First-principles data

Task: estimate the ωB97M-V/SMD//B3LYP-D4 result for the first transition state in the aqueous cleavage of the Ti-O bond of TiF3-OSi(OH)3 (a cluster model of a silicate of Ti) by H3PO4 (3 further explicit waters, etchant at 1 mol/L, a path on which the metal first binds the new group; at this point: Ti-O forms).
Answer: Wiberg bond order (WBO) of the titanium–oxygen bond to the leaving group 0.99, IAO charge on the central Ti atom 1.66 e, IAO atomic charge on the departing O atom -0.86 e and Wiberg bond index of the forming Ti–O bond 0.03

Q: What does binary-encounter-Bethe (BEB) theory on G0W0 levels//ωB97X-D3(BJ) give for gaseous SiCl (name: chlorosilylidyne radical) (remark: not checked against measurements)?
A: The total electron impact ionisation cross-section at 50 eV is 7.44 Å², the total electron impact ionisation cross-section at 70 eV is 7.38 Å², the total electron impact ionisation cross-section at 100 eV is 6.79 Å², the total electron impact ionisation cross-section at 200 eV is 4.97 Å², the total electron impact ionisation cross-section at 500 eV is 2.74 Å² and the total electron impact ionisation cross-section at 1000 eV is 1.62 Å².

Q: What does HISS + one-dimensional multiphonon theory with HSE06 coupling give for a substitutional C dopant neighboring a substitutional P dopant (CGe–PGe) in Ge (overall spin moment 0 μB when the defect charge is +1, 1 μB when it is 0) (remark: a lower electronic state was found; the pair isn't bound at some charges; one vibration describes it poorly; other routes probably dominate; such values missed their lab check badly, and real capture can be far faster)?
A: The direct non-radiative multiphonon capture cross-section for holes at 300 K, defect initially in charge state 0 is 2.4e-20 cm².

Task: estimate the PBEsol on r2SCAN+rVV10 geometries result for rocksalt BaO with 2 Ba replaced by Mg in a supercell of 16 formula units (SG Cm, 1 SQS, stress = 0, pseudocubic a ≤ b ≤ c) (remark: this method missed its lab check).
Answer: ε∞,aa 4.19, b-axis optical permittivity 4.19 and c-axis electronic dielectric constant 4.21

Task: estimate the LAK on r2SCAN geometries result for rutile GeO2 (P42/mnm) with a 1.04% H fraction on the O sublattice (7.5×10²⁰ cm⁻³) (periodic neutral impurities, r2SCAN lattice of the undoped host, spin-orbit coupling neglected) (remark: the same calculation in HSE06 missed its lab check).
Answer: ΔEBM (pristine host, rigid-band model, equal electron density) 1.024 eV, rigid-band conductivity effective mass of the pure host at the same free-electron density 0.415 mₑ and unscreened intraband plasma energy ħω_p of the dopant-free host with the Fermi level rigidly shifted to the same electron density 1.57 eV

Q: What does B3LYP-D4/C-PCM give for the first intermediate in the aqueous cleavage of the Si-O bond of SiF3-OZr(OH)3 (a cluster model of a silicate of Zr) by OH⁻ (3 further explicit waters, etchant at 1 mol/L, associative path; at this point: adduct)?
A: The interatomic distance r(Si-O) for the bond to the departing group is 1.623 Å.

Q: What does binary-encounter-Bethe (BEB) theory on G0W0 levels//ωB97X-D3(BJ) give for gaseous nPrSH (name: 1-propanethiol) (remark: this method missed its lab check)?
A: The σ_max (total electron-impact ionization) is 13.2 Å².

Task: estimate the r2SCAN meta-GGA result for Pt migration by the interstitial mechanism in theta-Al2O3 (space group C2/m) (path: the lowest for long-range travel along one line, charge 0) (remark: not checked against measurements).
Answer: Em(ΔV/V0 = -1.5%, hydrostatic strain) 0.967 eV, Em(ΔV/V0 = +1.5%, hydrostatic strain) 0.887 eV, Em at -2% biaxial (001) in-plane strain 1.003 eV, Em at +2% biaxial (001) in-plane strain 0.816 eV, activation energy for migration with uniaxial stress along [100] giving -1% strain 0.942 eV and activation energy for migration with uniaxial stress along [100] giving +1% strain 0.912 eV

Task: estimate the transition-state theory with Eckart tunneling on CCSD(T)//ωB97X-D3(BJ) result for the gas-phase protolysis WOCl3I + HI → WOCl2I2 + HCl (remark: the same calculation in ωB97M-V missed its lab check on rates; its basis overbinds saddles with such heavy atoms, so the barrier is probably too low).
Answer: log₁₀[k∞(100 °C)/(cm³ molec⁻¹ s⁻¹)] -20.1, log₁₀[k∞(200 °C)/(cm³ molec⁻¹ s⁻¹)] -18.8, log₁₀[k∞(300 °C)/(cm³ molec⁻¹ s⁻¹)] -17.9 and log₁₀[k∞(400 °C)/(cm³ molec⁻¹ s⁻¹)] -17.3

Task: estimate the DD-PBE0 on HSE06 geometries result for Al on Zr's site next to Ga on Hf's site in HfZrO4 (space group Pc) (polar orthorhombic phase, Hf and Zr in alternate (001) planes, charge -1, spin 1/2, about C1 symmetry, nucleus: Zr with 7 O at 2.01 to 2.42 Å, 2.42 Å from the atom with the most spin) (remark: this charge is never the stable one; the isotropic part lacks core polarization).
Answer: Zr-91 spin-dipolar hyperfine constant A_dip (A∥ = A_iso + 2A_dip) 0.25 MHz

Q: What does HSE06 ΔSCF on r2SCAN geometries give for the metal atom (of those within 4 Å) whose 1s level changes most at an O vacancy (charge +2) in amorphous indium-zinc oxide (5:1 In:Zn) (remark: not checked against measurements; a learned potential made the glass; without the cell's charged background, about 0.2 eV higher per unit of positive charge; some sites aren't minima in HSE06; some sites include a lasting rearrangement of the glass)?
A: The In 3d XPS binding-energy shift from the element's average in the defect-free film (mean over 28 In-occupied sites) is 0.36 eV, the In 3d BE shift vs. the defect-free film's In mean (lowest of 28 In sites) is -0.12 eV, the In 3d chemical shift with respect to the average In 3d binding energy in the defect-free film, highest of 28 sites where that atom is indium is 0.90 eV, the mean In 3d core-level binding-energy shift over the 6 sites bonded to 4 O (relative to the In mean in the defect-free film) is 0.66 eV, the mean In 3d core-level binding-energy shift over the 18 sites bonded to 5 O (relative to the In mean in the defect-free film) is 0.31 eV and the mean In 3d core-level binding-energy shift over the 4 sites bonded to 6 O (relative to the In mean in the defect-free film) is 0.12 eV.

Task: estimate the harmonic transition-state theory on r2SCAN+rVV10//rev-vdW-DF2 result for the decomposition of SiI2N(CH3)2* into SiIN(CH3)2* and I* over the Mo/Si-terminated (110) facet of MoSi2 in its tetragonal phase (remark: the same calculation in rev-vdW-DF2 missed its lab check on barriers; an adsorbate has partly split; no saddle was found on the path).
Answer: 200 °C forward rate constant, log10(k/s⁻¹) 12.6, 300 °C forward rate constant, log10(k/s⁻¹) 12.5, 400 °C forward rate constant, log10(k/s⁻¹) 12.4 and log10 kb (s⁻¹ per site, unit coverages) at 300 °C 13.1

Q: What does DFT-LDA give for a parallel InTe bilayer (GaSe prototype) translating from AbbA BccB to AbbA CaaC stacking (atomic planes listed from the bottom, A/B/C for anions and a/b/c for cations) (remark: not checked against measurements)?
A: The 2D elastic stiffness constant C11 of the monolayer is 48.5 N/m and the 2D elastic stiffness constant C12 of the monolayer is 13.1 N/m.

Task: estimate the DD-PBE0 on HSE06 geometries result for N-site C neighboring Al-site Mg (CN–MgAl) in AlN (aluminum nitride) (q = 0, S = 1, approx. Cs point group) (remark: the ground state is unsure).
Answer: summed spin population Σρ(Al) 0.15 electrons, summed spin population Σρ(C) 1.31 electrons, summed spin population Σρ(Mg) 0.06 electrons and summed spin population Σρ(N) 0.48 electrons

Q: What does ωB97M-V/SMD//B3LYP-D4 with no outer waters give for the water-solvated [Ca(C2H3O2)(OH)(H2O)4] complex (distorted capped octahedral, singlet, ligand bound by 2 carboxyl O; ligand, in any protonation state: acetate)?
A: The Wiberg bond index between Ca and the carboxyl O of the ligand is 0.07, the WBI of the Ca–O(hydroxide) bond is 0.07, the minimum calcium–water Wiberg bond index is 0.04 and the maximum Ca–OH₂ Wiberg bond index is 0.07.

Task: estimate the RPBE//rev-vdW-DF2 result for the reaction Pt(CH2CHCH2)2* → Pt(CH2CHCH2)(CH2CHCH)* + H* on Si-terminated PtSi(011) (axes b < a < c) precovered with 5.7 Cl per nm² (1.58 nm² cell) (remark: the layer rearranges into a higher form than its reference, and a lower one may exist; the barrier may be too low, as DFT didn't follow the whole path).
Answer: apparent activation energy relative to the gas-phase reactant 3.12 eV and ΔETS relative to the clean surface (gas-phase reference for both) 4.58 eV

Q: What does r2SCAN+rVV10 give for monoclinic (P21/c) ZrO2 where Al occupies 3.12% of the cation sites and Cl occupies 1.56% of the anion sites (cell and ions relaxed to zero stress, single Zr31AlO63Cl SQS cell)?
A: The effective coordination number (ECN) of Al is 5.0, the average bond length lav of Al is 1.914 Å, the effective coordination number (ECN) of Zr is 6.6, the average bond length lav of Zr is 2.140 Å, the effective coordination number (ECN) of O is 3.4 and the average bond length lav of O is 2.133 Å.

Task: estimate the r2SCAN meta-GGA result for a vacant As site close to the coherent, pseudomorphic In0.5Al0.5As/In0.5Ga0.5As(001) interface (z = 5.1 Å into In0.5Al0.5As, with z = 0 at interface 1, site surrounded by 2 Al and 2 In nearest neighbours) (remark: one site in one model; one charge is only metastable; the defect moves or rebonds away from this site; includes a wider rearrangement of the stack; not converged with the cell's size; the same calculation in HSE06 missed its lab check).
Answer: -2/-3 trap level above the In0.5Ga0.5As valence band edge 0.89 eV

Q: What does HSE06//r2SCAN+rVV10 give for the clean SrO-terminated tetragonal SrTiO3(001) surface after substitution of 5.0 O nm⁻² by 2 Br each (1.21 nm² slab cell) (remark: a rebuilt layer, which a real surface needn't reach)?
A: The surface-modification-induced change in vacuum level relative to the electrostatic potential at the slab center is 2.29 eV.

Q: What does r2SCAN meta-GGA give for an O atom (bonded to 3 Ga; 2.85 Å from the defect) at an O vacancy holding one H (charge +1; as H on metal; the missing O was bonded to 2 Ga and 1 Zn; nearest metals Ga at 1.6 Å, Ga at 2.0 Å, Zn at 2.5 Å, Zn at 3.1 Å and Zn at 3.3 Å) in amorphous gallium-zinc oxide (1:1 Ga:Zn) (remark: not checked against measurements; a learned potential made the glass; without the cell's charged background, about 0.2 eV higher per unit of positive charge; with the core hole its sign may differ)?
A: The initial-state oxygen 1s core-electron binding energy minus its mean value in the film without defects is 0.31 eV and the initial-state O 1s core-level shift (CLS) from the same atom's binding energy in the pristine structure is 0.16 eV.

Q: What does r2SCAN+rVV10 give for a Co atom (bonded to 3 C and N, and to 3 Cu of the surface) of intact adsorbed Co(CO)3(NO) on clean (111) surface of copper (1.14 nm⁻² coverage)?
A: The shortest Co–C bond length is 1.77 Å, the distance from Co to its farthest bonded C neighbor is 1.81 Å, the length of the Co–N bond is 1.91 Å, the shortest Co–Cu_surf bond distance is 2.48 Å, the max. Co-Cu bond length (adsorbate-substrate) is 2.59 Å and the vertical distance above the highest heavy atom of the adsorbate-free surface is 2.1 Å.

Q: What does rev-vdW-DF2//r2SCAN+rVV10 give for the ligand transfer F* + Zn(acac)2 → acac* + ZnF(acac), which hands acac to a top Zn atom (originally bonded to 4 F and 1 O) on fluorinated wurtzite ZnO (10-10) surface with an F coverage of 11.9 nm⁻² (1.34 nm² slab cell) (remark: not checked against measurements; the surface is metastable, as it has a lower form)?
A: The energy of the most stable bound configuration located relative to reactants at infinite separation is -1.46 eV and the reaction energy from the deepest bound state found to the separated products is 1.65 eV.

Task: estimate the RPBE//rev-vdW-DF2 result for the reaction CH2CH(CH2)O* → CH2CH(CH)O* + H* on Rh(100).
Answer: barrier height from the adsorbed reactant to the transition state 0.74 eV

Task: estimate the RPBE-D3//r2SCAN+rVV10 result for N2H4 adsorbed on fluorinated bixbyite Y2O3(111) with 3.1 bridging F per nm² (molecular adsorption, coverage 0.52 nm⁻²) (remark: not checked against measurements).
Answer: adsorption energy E_ads (negative = exothermic) -1.29 eV

Q: What does r2SCAN meta-GGA give for TiSi (titanium silicide) (space group Pnma) (b < c < a)?
A: The a-axis lattice constant is 6.507 Å and the lattice parameter c is 4.990 Å.

Task: estimate the r2SCAN+rVV10 result for a C atom (bonded to N and 3 C; one of 2 alike) of intact adsorbed Mo(NtBu)2(NMe2)2 on bare Mo(110) (coverage 0.65 per nm²) (remark: at best metastable, as a reacted form is lower).
Answer: length of the C–N bond 1.48 Å, d_min(C–C) 1.53 Å, longest C–C bond 1.54 Å and vertical distance above the highest heavy atom of the adsorbate-free surface 3.5 Å

Task: estimate the HISS result for V_O+H near the SiO2/Si0.75Ge0.25(001) interface, with the Si0.75Ge0.25 strained to Si (d_int = 0.3 Å (in Si0.75Ge0.25, from interface #1)) (remark: one site in one model; the same calculation in HSE06 missed its lab check).
Answer: +1/0 trap level above the Si0.75Ge0.25 valence band edge 0.68 eV and 0/-1 trap level above the Si0.75Ge0.25 valence band edge 1.03 eV

Q: What does HSE06 on r2SCAN geometries give for an O atom (bonded to 3 Ga; 3.74 Å from the defect) at an O vacancy holding two H (charge 0; as two H on metals; the missing O was bonded to 3 Ga; nearest metals Ga at 1.7 Å, Ga at 1.9 Å, Ga at 2.3 Å, Ga at 3.3 Å and Ga at 3.4 Å) in amorphous gallium-zinc oxide (5:1 Ga:Zn) (remark: such values missed their lab check; a learned potential made the glass)?
A: The ¹⁷O NMR quadrupolar coupling parameter C_Q is 3.59 MHz.

Task: estimate the LAK on r2SCAN geometries result for a Ga atom (bonded to 4 O; 2.28 Å from the defect) at interstitial H (charge +1; as a hydroxyl; nearest metals Ga at 2.3 Å, Zn at 2.4 Å, Ga at 2.4 Å, Ga at 2.6 Å and Zn at 2.7 Å) in amorphous gallium-zinc oxide (1:2 Ga:Zn) (remark: such values missed their lab check; a learned potential made the glass).
Answer: ⁷¹Ga quadrupole coupling constant (C_Q) 7.4 MHz

Q: What does RPBE give for a niobium cluster of 2 atoms on Ru(0001) precovered with a complete H layer in fcc threefold hollows (lowest-energy isomer identified, without surface reaction) (remark: the same calculation in r2SCAN+rVV10 missed its lab check; rests on an intact structure that is metastable against reacting with the surface)?
A: The per-atom dissociation energy of the supported cluster into isolated adatoms is -0.18 eV, the energy to remove one atom from the cluster as an isolated adatom is -0.36 eV, the energy per atom above the bulk-metal reference is 1.81 eV and the average energy per atom needed to remove all atoms of the cluster from the surface to vacuum as free atoms is 4.57 eV.

Q: What does optB88-vdW//rev-vdW-DF2 give for SiBrCl* → SiBr* + Cl* on the Sc/Si-terminated ScSi(010) surface (lattice constants c < a < b) (remark: the same calculation in rev-vdW-DF2 missed its lab check; the barrier may be far too high, as the path may not begin at the reactant's lowest pose; the saddle is mainly another motion than the bond's breaking)?
A: The barrier height from the adsorbed reactant to the transition state is 0.64 eV.

Q: What does r2SCAN on HSE06 geometries give for Si-site Mn (MnSi) in beta-SiC (3C polytype, charge -1, spin 2, about Cs symmetry, nucleus: C with 3 Si at 1.82 to 1.85 Å and 1 Mn at 2.02 Å, 2.02 Å from the atom with the most spin)?
A: The local spin population from Voronoi analysis is 0.010 electrons.